Task: estimate the MACE-MPA-0 (machine-learned potential) result for YCuP in I41md.
Answer: volume 17.8 Å3/atom

Task: estimate the EAM (force field) result for Co4Pt5Cu in P4/mmm.
Answer: volume 12.9 Å3/atom